## LaAl2 (space group Fd-3m, #227), keeping the ScAl2 lattice
r²SCAN results
remark: without LO-TO splitting
ω_max(Γ): 463 cm^-1

## YScN2 (space group P4/mmm, #123)
rSCAN results
remark: without LO-TO splitting
ω_max(Γ): 535 cm^-1

## PbCdSeTe (space group Pmm2, #25)
PET-OMat-S (machine-learned potential) results
remark: without LO-TO splitting
ω_max(Γ): 142 cm^-1

## Pt2CoNi (space group I-4m2, #119)
PET-OMat-S (machine-learned potential) results
remark: without LO-TO splitting
ω_max(Γ): 200 cm^-1

## ordered Mg0.5Zn0.5O (space group R-3m, #166), -3% uniaxial strain parallel to [0001]
GGA-PBEsol results
remark: without LO-TO splitting
ω_max(Γ): 545 cm^-1

## ordered Sn0.5GeSi1.5N4 (space group Pm, #6), at a pressure of 5 GPa
r²SCAN results
remark: without LO-TO splitting
ω_max(Γ): 1040 cm^-1

## RuCo2NiSi8 (space group Pmmm, #47)
GGA-PBEsol results
remark: without LO-TO splitting
ω_max(Γ): 416 cm^-1

## CsPbCl3 (space group R3m, #160), -1% equibiaxial strain in (0001)
SevenNet-l3i5 (machine-learned potential) results
remark: doubtful; without LO-TO splitting
ω_max(Γ): 121 cm^-1